Computed values

With DFT-r2SCAN, we obtain for Sc3AsTe (P21/m) an average volume per atom of 23 Å3/atom.
Calculations on orthorhombic BiAsS3 (001) (Pnma) (19.5 Å film) with HISS yield a calculated E_gap of 1.8 eV.
Calculations on a beryllium atom occupying a silicon lattice site (Be_Si) (site 1 of 2) in kyanite (Al2SiO5) (P-1) (1 in 4) with DFT-r2SCAN yield a calculated width of the largest electronic gap close to E_F of 5.921 eV and a calculated energy gap between occupied and unoccupied states of 0.000 eV. In experiments on undoped Al2SiO5 (kyanite, P-1), the band gap is 9.4 eV (300 K, normal-incidence specular reflectance).
Calculations on monoclinic Tl2InN3O6 (C2) with DFT-HSE06 (remark: doubtful: it includes the strain energy of another functional's geometry) yield a mixing energy relative to TlNO2 and InNO2 in the P3121 structure of -2.361 meV atom⁻¹.